DFT results

Within LDA, monoclinic ReS4Se2W2 (space group Cm, No. 8) (remark: doubtful: it includes the strain energy of another functional's geometry) is found to have a formation energy per atom of -0.71 eV atom⁻¹.

Within r²SCAN, iodine substituting for tellurium (I_Te) in tetragonal OTeZr (space group P4/nmm, No. 129) (1 in every 8 substituted) (remark: doubtful: it includes the strain energy of another functional's geometry) is found to have a ΔE_sub of 0.18 eV.

Within DD-r2SCANH, TlAgMnSnBr6 (space group R3) is found to have a total magnetic moment per atom of 0.50 μB/atom.

Iodine substituting for astatine (I_At) (2-fold site) in a sheet of At3La (1 in every 24 substituted) was studied in HISS, where its calculated width of the largest electronic gap close to EF equals 2.928 eV and its calculated electronic gap between occupied and empty levels equals 2.928 eV.

The (101) surface of Ca2MgCu4 (space group I4/mcm) (12.0 Å film) was studied in PBEsol, where its N(E) within ~0.2 eV of EF equals 0.484 states/eV per atom.

Within PBEsol, the (11-20) surface of rhombohedral ClCsF6 (space group R-3m, No. 166) (11.4 Å thin film) is found to have an ionisation energy of 7.86 eV.

A neutral lithium antisite on the manganese site (Li_Mn) in orthorhombic LiMnO2 (lithium manganese oxide) (space group Fddd, No. 70) (supercell of 32 atoms) was studied in PBEsol, where its total spin magnetic moment of the cell equals 4 μB and its max. atomic spin moment ms equals 3.170 μB.

A neutral selenium monovacancy (V_Se) (site 3 of 3) in orthorhombic Pb3SnSe4 (lead tin selenide) (space group Pmn2_1, No. 31) (supercell of 32 atoms) was studied in r²SCAN, where its mean radial displacement of the defect's first coordination shell (positive outward) equals -0.138 Å and its largest displacement of a host atom equals 0.495 Å.

A neutral Ta-on-Co antisite in Ti2Ta2Co (space group I4/mmm) (25-atom cell, from the pure elements) was studied in PBEsol, where its energy of formation equals 1.03 eV.

Within PBEsol, a neutral boron monovacancy (V_B) in rhombohedral B2O6PbZr (space group R-3, No. 148) (30 atoms per supercell, pure elements as reference) is found to have an energy of formation of 9.58 eV.

The (11-20) surface of trigonal GaInPSb (space group P3m1, No. 156) (4.2 Å thin film) was studied in LDA, where its surface formation energy equals 0.37 J m⁻².

The (11-20) surface of rhombohedral SrAgBi intermetallic (space group R-3m, No. 166) (7.5 Å thin film) was studied in r²SCAN, where its N(E) within ~0.2 eV of EF equals 0.310 states/eV per atom.

Au substituting for Ni (site 2 of 5) in TiNi12Sb3 (space group P4/mmm) (8.33% Au) was studied in LDA, where its N(E) within ~0.4 eV of EF equals 0.753 states/eV per atom.

orthorhombic KNaCuS2 (potassium sodium copper sulfide) (space group Cmc2_1, No. 36) was studied in AM05, where its N(E) within ~0.4 eV of EF equals 0.389 states/eV per atom.

Within HSEsol, TiSn2TaS8 (space group P2/m) is found to have a calculated Eg of 0.00 eV.

Within r2SCAN-L, monoclinic BrCl2Tl (space group Cm, No. 8) (remark: doubtful) is found to have a hole effective mass mh* harmonically averaged over directions of 2.309 m_e.

The (1 0 1) surface of scheelite F4LiLu (9.2 Å thin film) was studied in HISS+SOC, where its calculated Eg equals 9.29 eV. As measured, bulk F4LiLu (scheelite, I41/a) has a band gap of 10.4 eV (single crystal).

Within rVV10, C substituting for Ge in orthorhombic CuGeO3 (space group Pmma) (1 in 6) (remark: not the ground state) is found to have a total spin magnetic moment of the cell of 6 μB and a max. atomic spin moment ms of 0.643 μB.

The (1 0 0) surface of beta-MoNi4 (8.5 Å thin film) was studied in r²SCAN, where its N(E) within ~0.2 eV of EF equals 0.975 states/eV per atom.

The (1 1 0) surface of tetragonal FeNi5 intermetallic (space group P4/mmm, No. 123) (6.9 Å thin film) was studied in r²SCAN, where its surface formation energy equals 2.52 J m⁻².

orthorhombic NbVC (niobium vanadium carbide) (space group Pnma, No. 62) was studied in r²SCAN, where its formation energy per atom equals -0.55 eV atom⁻¹.

A sheet of Cr2PdTe6 was studied in r2SCAN+rVV10, where its WF equals 5.36 eV.

A neutral potassium monovacancy (V_K) (site 1 of 2) in tetragonal K2TiWN4 (potassium titanium tungsten nitride) (space group I-4, No. 82) (40 atoms per supercell, pure elements as reference) was studied in HSE06 (remark: doubtful: it includes the strain energy of another functional's geometry), where its energy of formation equals 3.10 eV.

Within r2SCAN+SOC, Ta9Re2Si16 (space group P1) (far pair) (remark: doubtful: it includes the strain energy of another functional's geometry) is found to have a pair interaction energy (negative = attractive) of -0.251 eV.

The (100) surface of InAl2P2As (space group I-4m2) (6.0 Å film) was studied in BEEF-vdW, where its electron affinity (EA) equals 5.02 eV.

Within EAM (force field), tetragonal PdNi4 intermetallic (space group I4/m, No. 87) is found to have a bulk modulus K of 164 GPa.

Within vdW-DF3-opt2, rubidium substituting for barium (Rb_Ba) (14-fold site) in orthorhombic Ba5Au2Bi intermetallic (space group Fmmm, No. 69) (1 in every 20 substituted) (remark: doubtful: it includes the strain energy of another functional's geometry) is found to have a ΔE_sub of 0.50 eV.

Within PBEsol, monoclinic Sr5Sn2 intermetallic (space group C2/c, No. 15) is found to have a calculated Eg of 0.00 eV.

tetragonal MoAlSb (molybdenum aluminum antimonide) (space group I4mm, No. 107) was studied in PBEsol, where its lowest optical-branch frequency at the BZ center (negative for an imaginary mode) equals 184.9 1/cm.

Within HSE06, the (010) surface of α-PbO2 (space group Pbcn) (8.9 Å film) is found to have an ionisation energy of 8.50 eV.

tetragonal ScFe2Al4 intermetallic (space group I4/mmm, No. 139) was studied in r²SCAN, where its a equals 6.442 Å and its c-axis lattice parameter equals 5.003 Å.

orthorhombic ordered CdS0.75Se0.25 (space group Pmmm, No. 47) was studied in HSE06, where its volume equals 21.0 Å³/atom.